Simulation summary

compound; system; functional; remark; infrared intensity gained (per cell, as that of one line of the same height) [km/mol]
amorphous SiO2 with 4.1 OH per nm²; gain peak (mostly the symmetric C-H stretch of CH3 bonded to N) in the infrared difference spectrum (after less before, reacting groups only, field normal to the surface, 20 cm-1 line width) of the step O-H* + Hf(NEtMe)4 → O-Hf(NEtMe)3* + HNEtMe, 1.5 nm² cell; r²SCAN+rVV10; "not checked against measurements; one small patch, and a learned potential made the glass; the product may have lower forms"; 110